Calculated properties

W₂Mo₅Co (Pmmm, orthorhombic); r2SCAN; volume 15.2 Å3/atom
InGaAlSb₃ (Cm, monoclinic), +1.5% strain applied along the [001] axis; r2SCAN; E_strain 1.200 meV per atom; uniaxial stress (tension positive) 0.837 GPa
CsTlTcFCl5 (P4mm); HSE06 (remark: doubtful: the run may have ended in a false, metastable or unconverged electronic or spin state); calculated bandgap energy 0.00 eV
PbCdSnS₃ (P3m1, trigonal); PBEsol; bulk modulus B 68 GPa
Ta2Mn3Au (P63/mmc); HSE06; volume 14.0 Å3/atom
MgGa2Se4 (P-42m); LDA (remark: doubtful: it includes the strain energy of another functional's geometry); enthalpy of formation -0.74 eV per atom
Ca₇In₃O₂ (Cmmm, orthorhombic), 1 GPa; r2SCAN; volume 23.3 Å3/atom
NbSn₂Se₂S₄ (C2/m, monoclinic); rVV10; volume 24.1 Å3/atom